* BaRuAs (P4/nmm), -2% biaxial strain in the (001) plane: DFT-r2SCAN lattice constant a 4.115 Å, lattice constant c 10.09 Å, density 6.090 g/cm³, mean distance to the nearest neighbour 2.729 Å, shortest distance from Ru to its first shell of neighbours 2.424 Å, longest distance from Ru to its first shell of neighbours 2.424 Å
* yttrium aluminum oxide Y3AlO (Pm-3m, #221): DFT-r2SCAN lattice constant a 4.719 Å, density 4.892 g/cm³, mean distance to the nearest neighbour 2.555 Å, mean distance from Y to its 2 nearest neighbours 2.360 Å
* NbW intermetallic (Cmmm, #65), at 2.5 GPa: DFT-r2SCAN lattice constant a 3.206 Å, lattice constant b 4.543 Å, lattice constant c 4.554 Å, density 13.86 g/cm³, mean distance to the nearest neighbour 2.780 Å, shortest distance from Nb to its first shell of neighbours 2.780 Å
* GaScAg2SSe3 (P1, #1): DFT-r2SCAN lattice constant a 5.930 Å, lattice constant b 5.933 Å, lattice constant c 7.116 Å, density 4.915 g/cm³, mean distance to the nearest neighbour 2.418 Å, shortest distance from Ag to its first shell of neighbours 2.517 Å
* Ba2SH2 (P-3m1, #164): DFT-HSE06 lattice constant a 4.502 Å, lattice constant c 7.319 Å, density 3.991 g/cm³, mean distance to the nearest neighbour 2.803 Å
* Ta3W6NbMo2 intermetallic (Immm, #71): DFT-r2SCAN lattice constant a 4.511 Å, lattice constant b 9.081 Å, lattice constant c 9.613 Å, density 16.28 g/cm³, mean distance to the nearest neighbour 2.753 Å
* ScAgZnAl intermetallic (F-43m, #216): DFT-r2SCAN lattice constant a 6.466 Å, density 6.024 g/cm³, mean distance to the nearest neighbour 2.800 Å, shortest distance from Zn to its first shell of neighbours 2.800 Å, longest distance from Zn to its first shell of neighbours 2.800 Å
* InSb (indium antimonide): DFT-PBEsol lattice constant a 6.519 Å, density 5.671 g/cm³, mean distance to the nearest neighbour 2.823 Å, mean distance from Sb to its 4 nearest neighbours 2.823 Å; vs measured: a = 6.479 Å (298 K), density = 5774 kg/m³ (zincblende, 300 K)
* SrCaAu2Ga2 (P-3m1): DFT-r2SCAN lattice constant a 4.574 Å, lattice constant c 7.670 Å, density 7.900 g/cm³, mean distance to the nearest neighbour 2.850 Å
* CuFr5O2Po (P4/mmm, #123), +1.5% uniaxial strain along [110]: DFT-r2SCAN lattice constant a 6.174 Å, lattice constant c 9.704 Å, density 6.374 g/cm³, mean distance to the nearest neighbour 2.774 Å, shortest distance from O to its first shell of neighbours 1.791 Å, longest distance from O to its first shell of neighbours 1.791 Å
* VN (vanadium nitride) (I41md, #109): DFT-r2SCAN lattice constant a 2.672 Å, lattice constant c 9.496 Å, density 6.362 g/cm³, mean distance to the nearest neighbour 2.045 Å; vs measured: VN (face-centred cubic, Fm-3m): density = 6.1 g/cm³
* cesium sodium copper oxide CsNa2CuO2 (I4/mmm, #139): DFT-PBEsol lattice constant a 4.627 Å, density 4.342 g/cm³, mean distance to the nearest neighbour 2.217 Å